We ran r2SCAN on an In atom (bonded to 5 O; 2.87 Å from the defect) at interstitial H (charge +1; as a hydroxyl; nearest metals Zn at 2.4 Å, Ga at 2.5 Å, In at 2.6 Å, In at 2.8 Å and In at 2.9 Å) in amorphous oxide with a metal composition of In:Ga:Zn = 4:1:1 (remark: not checked against measurements; a learned potential made the glass; without the cell's charged background, about 0.2 eV higher per unit of positive charge; with the core hole its sign may differ) and found that its In 1s binding energy shift without final-state effects, relative to the In average in the defect-free film is 0.14 eV and its initial-state chemical shift of the In 1s XPS binding energy from the same atom's defect-free value is 0.08 eV. When an In atom (bonded to 6 O; 3.32 Å from the defect) at an O vacancy holding one H (charge +1; as H on metal; the missing O was bonded to 2 In and 2 Zn; nearest metals Zn at 1.8 Å, In at 2.2 Å, In at 2.2 Å, Zn at 2.9 Å and Zn at 3.5 Å) in amorphous In-Ga-Zn oxide (In:Ga:Zn = 5:1:3) is calculated with r2SCAN (remark: not checked against measurements; a learned potential made the glass; without the cell's charged background, about 0.2 eV higher per unit of positive charge; with the core hole its sign may differ), the In 1s binding energy shift without final-state effects, relative to the In average in the defect-free film is -0.04 eV and the initial-state chemical shift of the In 1s XPS binding energy from the same atom's defect-free value is 0.00 eV. We ran r2SCAN on an In atom (bonded to 5 O; 3.46 Å from the defect) at an O vacancy (charge +2; the missing O was bonded to 2 In and 1 Ga; nearest metals Ga at 1.8 Å, In at 2.4 Å, In at 2.6 Å, Zn at 3.2 Å and In at 3.5 Å) in amorphous In-Ga-Zn oxide (In:Ga:Zn = 5:1:6) (remark: not checked against measurements; a learned potential made the glass; without the cell's charged background, about 0.2 eV higher per unit of positive charge; with the core hole its sign may differ) and found that its In 1s binding energy shift without final-state effects, relative to the In average in the defect-free film is 0.26 eV and its initial-state chemical shift of the In 1s XPS binding energy from the same atom's defect-free value is 0.17 eV. When an In atom (bonded to 5 O; 3.63 Å from the defect) at interstitial H (charge -1; as H on metal; nearest metals In at 1.9 Å, In at 1.9 Å, In at 3.1 Å, In at 3.3 Å and Zn at 3.4 Å) in amorphous In-Zn-O with In:Zn = 5:1 is calculated with r2SCAN (remark: not checked against measurements; a learned potential made the glass; usually not the lowest form at this charge; without the cell's charged background, about 0.2 eV higher per unit of positive charge; with the core hole its sign may differ), the In 1s binding energy shift without final-state effects, relative to the In average in the defect-free film is -0.07 eV and the initial-state chemical shift of the In 1s XPS binding energy from the same atom's defect-free value is -0.04 eV.